{"compound": "hydroxylated monoclinic HfO2(-111), with 2.3 terminal OH and 2.3 bridging OH per nm²", "system": "band of the antisymmetric Hf-O stretch of O bonded to three Hf and Mo (mixed with the antisymmetric Mo-F stretch of F bonded to Hf and Mo; the lower in wavenumber of 2 such; one mode per cell) at the reacting site after the step O-H* + MoF6 → O-MoF5* + HF, 1.3 nm² cell", "method": "rev-vdW-DF2", "remark": "such values missed their lab check in r2SCAN+rVV10; other bonds also changed, which the equation doesn't show; the product may have lower forms; less sure, as it couples to atoms that were held", "harmonic wavenumber [cm-1]": 405}
{"compound": "hydrogen-terminated Si-face 4H-SiC(0001) surface (one H on each surface Si)", "system": "band of the rock of CH3 bonded to Si (mixed with the antisymmetric Si-C stretch of CH3 bonded to Si; the 2nd highest in wavenumber of 3 such; 2 modes per cell) at the reacting site after the step Si-H* + SiMe3(NMe2) → Si-SiMe3* + HNMe2, simulation cell of 1.0 nm²", "method": "DFT-PBEsol", "remark": "the product may have lower forms", "harmonic wavenumber (intensity-weighted mean) [cm-1]": 731}